Computed values

formula, system, method, remark, result
low-density non-crystalline InGaZnO4 (mass density 5.53 g/cm³), "In atom (bonded to 5 O at 2.04 to 2.19 Å), quenched sample no. 5, free of defects", r²SCAN with semicore states, "such values missed their lab check, which had only other elements; a learned potential made the glass", ¹¹⁵In NQCC (C_Q) 211 MHz
a-InGaO (In:Ga = 1:1), "In atom (bonded to 5 O at 2.09 to 2.31 Å), quenched sample no. 2, free of defects", DFT-r2SCAN, "such values missed their lab check, which had only other elements; a learned potential made the glass", ¹¹⁵In NQCC (C_Q) -223 MHz; electric-field-gradient (EFG) asymmetry η 0.14
"In-Ga-Zn oxide (amorphous, 2:1:1 metal atomic ratio)", "In atom (with a share of the trapped electrons; neighbours O at 2.15, 2.18, 2.19, 2.22 and 2.33 Å; nearest metal Ga at 3.06 Å; 2.11 Å from the defect) at an O vacancy (charge 0; the missing O was bonded to 2 In and 2 Zn; nearest metals Zn at 1.6 Å, Zn at 1.9 Å, In at 2.1 Å, In at 2.5 Å and Ga at 3.4 Å)", DFT-r2SCAN, "such values missed their lab check, which had only other elements; a learned potential made the glass; the sign means little, as η is near 1", ¹¹⁵In NQCC (C_Q) 185 MHz; electric-field-gradient (EFG) asymmetry η 0.91
amorphous In-Ga-Zn oxide (In:Ga:Zn = 10:1:1), "In atom (bonded to 5 O at 2.07 to 2.36 Å), defect-free, quenched sample 3", HSE06 on r²SCAN geometries, "such values missed their lab check, which had only other elements; a learned potential made the glass", ¹¹⁵In NQCC (C_Q) -137 MHz